gas-phase dissociative electron attachment e⁻ + AlCl(OMe) → Al(OMe) + Cl⁻ | B2GP-PLYP-D3(BJ)//ωB97X-D3(BJ) (remark: not checked against measurements) | thermochemical threshold energy at 0 K: -0.53 eV
bare Mo(110) surface, band of the in-plane vibration of H bonded to three Mo (mixed with the up-and-down vibration of H bonded to three Mo; 2 modes per cell) at the reacting site after the step NH3 → NH2* + H* (NH3 dissociates at a bond to H), 1.1 nm² cell | DFT (PBEsol) (remark: such values missed their lab check in r2SCAN+rVV10; the product may have lower forms) | harmonic wavenumber (intensity-weighted mean): 817 cm-1
clean Si(100) surface with the p(2×2) buckled-dimer reconstruction, one impact of a neutral 50 eV Ar atom, incident at 75° from the normal, on a line that passes 1.56 Å from Si at the top and 1.55 Å from Si 0.7 Å below the top, slab at 0 K, at the moment of the greatest force on the projectile | RPBE on r2SCAN geometries (remark: not checked against measurements; one trajectory, not a mean) | potential energy (relative to the slab at rest and the projectile far away): 4.54 eV
Al(CH3)2F on the (111) surface of rhodium | detailed balance with unit sticking on RPBE//rev-vdW-DF2 (remark: the same calculation in rev-vdW-DF2 missed its lab check on binding energies; some starts fell apart, so it may be short-lived) | log10 of the desorption rate constant in s⁻¹ (200 °C): 10.6 | log10 of the desorption rate constant in s⁻¹ (300 °C): 11.8 | log10 of the desorption rate constant in s⁻¹ (400 °C): 12.6
low-density amorphous InGaZnO4 (4.75 g/cm³), O atom (bonded to 1 Ga and 3 Zn; 3.41 Å from the defect) at interstitial H (charge -1; as H on metal; nearest metals In at 1.7 Å, Zn at 2.8 Å, Ga at 3.6 Å and Ga at 3.8 Å) | HSE06 on r2SCAN geometries (remark: such values missed their lab check; a learned potential made the glass; usually not the lowest form at this charge) | quadrupole coupling C_Q of ¹⁷O: 3.51 MHz
HfO2/SiO2 gate stack on Si(110), Si atom (bonded to 4 O at 1.61 to 1.64 Å; 1.0 Å into the amorphous SiO2 from the SiO2/HfO2 interface nearest the channel's lower face) in a stack | PBEsol ΔSCF on HSE06 geometries (remark: atoms' shifts narrowly missed their lab check; one small model of the interface; the frozen core made Si's shifts 12% too large in test molecules; includes this model's interface dipole) | core-level Si 2p binding-energy shift (relative to the mean line inside the Si): 2.91 eV | initial-state part of the Si 2p shift (relative to the mean line inside the Si): 0.83 eV | final-state (screening) part of the Si 2p shift (relative to the mean line inside the Si): 2.08 eV
ruthenium cluster containing 4 atoms, supported on copper(111), lowest flat-lying form | r2SCAN+rVV10 (remark: its magnetic state differs between methods) | shortest Ru-Ru distance within the cluster: 2.32 Å | shortest distance to a surface Cu atom: 2.49 Å | net Bader charge on the cluster: 0.00 e | net Hirshfeld spin moment on the cluster: 5.6 μB | adhesion energy against the free cluster frozen in this shape (positive if bound): 8.87 eV
non-crystalline In-Zn oxide of metal composition In:Zn = 1:3, O atom (bonded to 1 In and 3 Zn; 3.60 Å from the defect) at interstitial H (charge +1; as a hydroxyl; nearest metals Zn at 2.3 Å, Zn at 2.4 Å, Zn at 2.5 Å, Zn at 2.6 Å and Zn at 2.7 Å) | r2SCAN meta-GGA (remark: such values missed their lab check; a learned potential made the glass) | quadrupole coupling C_Q of ¹⁷O: 2.63 MHz | field-gradient asymmetry η: 0.67